At the HSE06 hybrid DFT level, near-interfacial V_O defect with one N atom added, a-HfO2 on a-In2O3 (2.0 Å into the amorphous HfO2 from interface 1) (remark: one site in one model; a metastable level; this method missed its lab check) shows a defect level (0/-1) above EV of a-In2O3 of 1.79 eV.